DFT results

DFT (LDA) run on parallel bilayer of CdI2-type ZnBr2 on PtSe2 sliding from AbC AbC to AbC BcA stacking, atomic planes listed from the bottom, A/B/C for anions, layers strained to share one in-plane unit cell (remark: not checked against measurements) finished: peak interlayer shear stress (out of AbC BcA stacking) = 329 MPa
r²SCAN+rVV10 run on an antiparallel bilayer of CdI2-type ZnBr2 on GaSe sliding from AbbA BaC to AbbA CbA stacking, sites lettered from the bottom, anions in capitals, strained to a common lattice (remark: not checked against measurements; rough, as the fitted sliding curve is poor; the shear stress is rough) finished: peak interlayer shear stress (out of AbbA BaC stacking) = 238 MPa